First-principles data

We ran harmonic transition-state theory on RPBE//rev-vdW-DF2 on CHCHCHCHC(ads) → CCHCHCHC(ads) + H(ads) on NiSi(010) (Ni/Si termination, b < a < c) (remark: the surface itself rearranges) and found that its log₁₀ of the forward rate constant k_f (s⁻¹) at 200 °C is 2.2, its log₁₀ of the forward rate constant k_f (s⁻¹) at 300 °C is 4.3, its log₁₀ of the forward rate constant k_f (s⁻¹) at 400 °C is 5.7 and its log10 of the reverse rate constant in s⁻¹ at 300 °C, per site at unit coverages is 10.6.
We ran harmonic transition-state theory on rev-vdW-DF2 on the reaction TiCpCl3* + Al* → TiCpCl2* + AlCl* on Al-terminated Al3Ti(110) (remark: this method missed its lab check on barriers; a lower path, on which other bonds change too, may exist; a lower minimum lies just before the saddle) and found that its log10(k_f/s⁻¹) at 200 °C, per site at unit coverages is 7.3, its log10(k_f/s⁻¹) at 300 °C, per site at unit coverages is 8.1 and its log10(k_f/s⁻¹) at 400 °C, per site at unit coverages is 8.7.